Computed values

a-InGaZnO4 at a low density of 5.53 g/cm³, O atom (bonded to 2 In and 1 Ga; 3.34 Å from the defect) at an O vacancy (charge 0; the missing O was bonded to 1 In and 2 Ga; nearest metals Ga at 1.6 Å, In at 1.7 Å, Ga at 2.5 Å, Zn at 3.0 Å and Ga at 3.5 Å) by DFT-r2SCAN (remark: not checked against measurements; a learned potential made the glass; with the core hole its sign may differ) → initial-state O 1s core-level shift (CLS) from the mean O binding energy in the defect-free film -0.06 eV, change in the atom's initial-state O 1s binding energy on introducing the defect -0.11 eV